Simulation summary

monoclinic IGZO (P2/m), substitutional silicon impurity at the gallium site next to fluorine in an interstitial position, Ga and Zn ordered in rows, charge +1, spin 1/2, about C1 symmetry, nucleus: In with 6 O at 2.15 to 2.25 Å, 4.93 Å from the atom with the most spin by DD-PBE0 on HSE06 geometries (remark: a lower, rearranged state exists) => quadrupole coupling eQVzz/h of ¹¹⁵In 194 MHz, net spin on the atom (in its Voronoi cell) -0.001 electrons
bixbyite In2O3 (Ia-3), F on O's site next to a vacancy of In, charge -1, spin 1/2, on the In site with 6 O at a mean 2.19 Å, about C1 symmetry, nucleus: In with 6 O at 2.13 to 2.26 Å, 4.76 Å from the atom with the most spin by DD-PBE0 on HSE06 geometries (remark: this charge is never the stable one) => quadrupole coupling eQVzz/h of ¹¹⁵In -89.9 MHz, net spin on the atom (in its Voronoi cell) 0.001 electrons